Within r²SCAN+rVV10, tetragonal MnF2(101) with a monoclinic Ir4Si5(001) overlayer (remark: this method failed a lab check: work of separation) is found to have a work of separation W_sep of 1.10 J m⁻².
P-3m1 BaMg2Sb2(0001) on P63/mmc WS2(0001) was studied in r²SCAN+rVV10 with HSE06 band edges, where its Ev(BaMg2Sb2) - Ev(WS2) equals 1.16 eV and its Ec(BaMg2Sb2) - Ec(WS2) equals 0.82 eV.
crystalline W3Mo on a-HfSiO4, with 7 interfacial O atoms per nm² was studied in r²SCAN (remark: a learned potential made the glass), where its separated-electrode WF equals 5.290 eV and its rigid work of separation equals 1.241 J m⁻².
cubic YPtSb(110) with a hexagonal BN(0001) overlayer was studied in r²SCAN+rVV10, where its work of separation W_sep equals 0.40 J m⁻², its minimum interfacial distance equals 3.19 angstrom and its interface dipole potential step ΔV equals -0.77 eV.